When Ba2PrGaS5 (Ima2) is calculated with r²SCAN, the enthalpy of formation is -2.0 eV atom⁻¹.
We ran HSE06 on Ag₂GeMgTe₄ (I-42m, #121) and found that its theoretical electronic band gap is 0.8 eV.
We ran r2SCAN+rVV10 on the zinc interstitial (Znᵢ) in Ga₂SiTe (I-42d, #122) (remark: with one Ga atom pushed out of its site) and found that its single-Zn insertion potential is -0.84 V and its relaxation volume of one Zn interstitial is 15.2 Å³.
We ran r²SCAN on HfPTi₂ (P4₂/n, #86) and found that its enthalpy of formation is -0.9 eV atom⁻¹.
When Y at infinite dilution in B₁₆Sc₇Y (P6/mmm, #191) is calculated with r²SCAN, the dissolution energy of the dopant is -1.38 eV, the E_sol(dopant) at the solubility limit is 0.46 eV and the solute misfit volume ΔV is 6.5 Å³.
We ran r2SCAN+rVV10 on Ag₄Ga₂Sr (I4/mmm, #139) and found that its bulk elastic modulus is 76 GPa.
We ran r2SCAN+rVV10 on Ag₂₄P₇RuTe₃₂ (P1, #1) and found that its magnetic moment is 0.0 μ_B/atom.
We ran r²SCAN on CuGa₃Y (I-4m2, #119) and found that its volume per atom is 18 Å³/atom.